Task: estimate the DFT-LDA result for PtMn2W in P4/mmm (uniaxial strain ε = +1.6% along [110]).
Answer: volume 12.7 Å³ per atom